Computed values

When Ba2Pb [Pnma, No. 62] is calculated with r²SCAN+rVV10, the formation energy is -0.75 eV per atom. When it is measured, the formation enthalpy is -201 kJ/mol, or -0.694 eV/atom.

We ran HSE06 hybrid DFT on Cs2Al[B(OH)4](OH)4 [P42/n] and found that its theoretical band gap is 6.48 eV.

We ran r²SCAN+rVV10, harmonic on Cs2K2CdP2 [R-3m] (element: K) and found that its root-mean-square displacement of K along one axis at 298 K by r2SCAN with dispersion forces is 0.202 Å.

When NaB2PO6 [P43] is calculated with r2SCAN meta-GGA, the electronic permittivity is 2.59, the lowest optical vibration is -48 cm⁻¹ and the highest vibration at Γ, with the longitudinal shift is 1376 cm⁻¹.

We ran r²SCAN+rVV10 on Cl6HgZn2 [C2, No. 5] and found that its change of the mean refractive index with pressure is 47.44 10⁻³ per GPa, its largest acousto-optic figure of merit for longitudinal sound is 96.64 10⁻¹⁵ s³/kg and its largest Brillouin figure n⁷p²/ρv is 755.2 10⁻⁹ m² s/kg.

We ran DFT (PBE) on NiPbSn3Sr [Cmcm, No. 63] and found that its magnetic moment is 0.00 μB per atom.

When YSBr [Pmmn] is calculated with HSE06 hybrid DFT, the theoretical band gap is 3.92 eV.

We ran linear response in PBEsol on Ge2Ir2La [I4/mmm, No. 139] and found that its electron-phonon coupling λ is 0.26.